Q: What does LDA on PBEsol geometries give for randomly placed Ag atoms on Rh sites in Rh in Fm-3m (12.0 per 100 lattice sites)?
A: The g(EF), electronic density of states per atom at the Fermi level is 1.3 states/(eV atom).